fcc Ag (111) on top of rhombohedral CaCO₃ (101̄1) was studied in r²SCAN+rVV10 (remark: this method failed a lab check: work of separation), where its work of separation equals 0.43 J/m².
Within r²SCAN+rVV10, cubic ThN (100) on top of hexagonal Ho (101̄0) is found to have a work of separation of 1.95 J/m², a d_min (film–substrate) of 2.42 Å and a work function difference (ThN minus Ho) of -1.02 eV.
Within r2SCAN, AlGaSb₂ (001) covered by HfIr₃ is found to have an interface energy per unit area of 0.83 J/m².
Within r²SCAN with hybrid band edges, an a-La₀.₇B₀.₃O₁.₀₉N₀.₂₇/4H-SiC gate stack (remark: a learned potential made the glass; this method failed a lab check: barrier for electrons) is found to have a conduction band offset (La₀.₇B₀.₃O₁.₀₉N₀.₂₇ minus 4H-SiC) of 0.29 eV.
monolayer MoTeSe stacked on monolayer SnS₂ was studied in HSE06 with r²SCAN's spin-orbit shift, where its calculated Eg(SnS₂) equals 2.457 eV and its calculated Eg(MoTeSe) equals 1.592 eV.
Within r²SCAN+rVV10, P63cm YInO3(11-20) on Cmc21 HfGeTe4(010) is found to have a work of separation of 0.26 J/m², a d_min (film–substrate) of 3.09 Å and an interface dipole Δ of 0.30 eV.
Se-doped type-A NiSi₂/Si(111) interface (Se on Si site) (sheet concentration of 1.95×10¹⁴ atoms/cm²) was studied in r2SCAN (remark: a lone dopant may differ; an idealized interface; this method failed its lab check), where its electron barrier height equals 0.24 eV and its p-type Schottky barrier height equals 0.54 eV.
cubic SrMg (110) on orthorhombic InGaN₂ (100) [wurtzite (11-20)] was studied in r²SCAN+rVV10 with HSE06 band edges (remark: this method failed a lab check: a barrier's change between two metals on one substrate), where its Schottky barrier Φn equals 0.31 eV and its Schottky barrier Φp equals 1.28 eV.
Within r²SCAN with HSE06 band edges, H-terminated diamond (001) covered by YCu₅ (remark: this method failed its lab check) is found to have a Schottky barrier Φn of 3.75 eV and a Schottky barrier Φp of 1.54 eV.
an a-Si₀.₇Ge₀.₃O₂/Si gate stack was studied in r²SCAN with hybrid band edges (remark: a learned potential made the glass; this method failed its lab check), where its conduction band offset (Si₀.₇Ge₀.₃O₂ minus Si) equals 2.339 eV and its valence band offset (barrier for holes from Si into Si₀.₇Ge₀.₃O₂) equals 4.699 eV.
Within r²SCAN with hybrid band edges, an a-Ba₀.₇Zr₀.₃O₁.₃/Si gate stack (remark: a learned potential made the glass; this method failed its lab check) is found to have a conduction band offset (Ba₀.₇Zr₀.₃O₁.₃ minus Si) of 1.215 eV and a valence band offset (barrier for holes from Si into Ba₀.₇Zr₀.₃O₁.₃) of 2.553 eV.
Within r²SCAN+rVV10 with HSE06 band edges, Pm-3m Ca3BiN(110) on F-43m CuI(110) is found to have a ΔEv (Ca₃BiN relative to CuI) of 2.32 eV and a ΔEc (Ca₃BiN relative to CuI) of 0.47 eV.
Within r2SCAN, amorphous Si0.7Hf0.3O2 on InSb (remark: a learned potential made the glass; this method failed its lab check) is found to have a density of the dielectric of 3.711 g/cc and an ε∞ of the gate dielectric of 2.463.
ZnS (001) covered by Pt was studied in r2SCAN, where its interface energy per unit area equals 0.90 J/m².
Within r²SCAN+rVV10 with HSE06 band edges, the cubic CdS (110)/monoclinic Lu₂WO₆ (001) interface is found to have a ΔEv (CdS relative to Lu₂WO₆) of 1.87 eV and a ΔEc (CdS relative to Lu₂WO₆) of -0.77 eV.
La (111) deposited on LaOBr (001) was studied in r²SCAN+rVV10 (remark: this method failed a lab check: a work of adhesion's change between two substrates), where its work of separation equals 0.57 J/m², its work of adhesion (capped at twice the metal surface energy) equals 0.57 J/m² and its Young's contact angle equals 109 deg.